Simulation summary

Q: What does HSE06-D3(BJ)//r2SCAN+rVV10 give for the reaction N-H* + SiH3(NsBu2) → N-SiH3* + HNsBu2 (first ligand exchange; NsBu2 = di-sec-butylamido) on (0001)-oriented beta-Si3N4 with surface concentrations of 6.0 NH2/nm2 and 6.0 NH/nm2 (1.50 nm² cell)?
A: The slab LUMO energy relative to vacuum after the reaction step (any gaseous product removed) is -0.81 eV.

Task: estimate the HSE06 (partly with r2SCAN force constants) + T-matrix and Boltzmann transport result for Cr on Al's site in wurtzite AlN (P63mc) (neutral, 3 unpaired electrons, averaged over directions) (remark: the same calculation in r2SCAN missed its lab check; leaves out scattering by the defect's spin or reorientation; from a small supercell, whose images affect the defect strongly; the force constants are rough).
Answer: k_L (300 K, defect conc. 1e17 cm⁻³) 339 W/(m·K), 300 K lattice thermal conductivity at a defect density of 1E18 cm-3 329 W/(m·K), phonon thermal conductivity at 300 K and a defect density of 1 × 10¹⁹ cm⁻³ 269 W/(m·K), k_ph (300 K, defect conc. 1e20 cm⁻³) 141 W/(m·K) and phononic thermal conductivity at 300 K with 1 × 10²¹ defects per cubic centimetre 45.0 W/(m·K)